{"formula": "BaIrRhO₆", "sg": "P3̄1m", "xc": "DFT (LDA)", "DOS near E_F (about ±0.4 eV) [states/eV per atom]": 0.653, "highest spin moment of any atom [μB]": 0.002}
{"formula": "ordered ZrSi₂.₅Ge₁.₅C₂", "sg": "R3m", "case": "1 GPa", "xc": "DFT (PBEsol)", "DOS near E_F (about ±0.4 eV) [states/eV per atom]": 0.334}
{"formula": "ordered Ba₀.₅Ca₀.₅InBi₂", "sg": "Imma", "case": "keeping the BaCaMg₂Bi₄ lattice", "xc": "BEEF-vdW", "remark": "doubtful", "DOS near E_F (about ±0.4 eV) [states/eV per atom]": 0.623}
{"formula": "Hf₄Pt₂In₅", "sg": "P2/m", "xc": "DFT (r2SCAN)", "DOS near E_F (about ±0.4 eV) [states/eV per atom]": 0.443}
{"formula": "Ca₈Ni₃Pt", "sg": "Pm", "case": "uniaxial strain ε = -2.4% along [001]", "xc": "LAK", "DOS near E_F (about ±0.4 eV) [states/eV per atom]": 0.692}
{"formula": "Co₄CN", "sg": "Fdd2", "xc": "DFT (r2SCAN)", "DOS near E_F (about ±0.4 eV) [states/eV per atom]": 0.871}
{"formula": "Y₃Fe₃Sn", "sg": "Cmcm", "xc": "DFT (PBEsol)", "DOS near E_F (about ±0.4 eV) [states/eV per atom]": 1.099, "spin polarization P close to the Fermi level [%]": -15.71, "shear modulus (VRH average) [GPa]": 40.11, "E_Hill [GPa]": 105.0, "highest spin moment of any atom [μB]": 0.620, "Voigt-Reuss-Hill Poisson ratio ν_VRH": 0.309}
{"formula": "HfSn₃S₆Te₂", "sg": "P3m1", "xc": "rev-vdW-DF2", "DOS near E_F (about ±0.4 eV) [states/eV per atom]": 0.248}